Calculated properties

Calculations on NbCo3P2 (Amm2) with r2SCAN+rVV10 yield a magnetic moment of 0.39 μB per atom.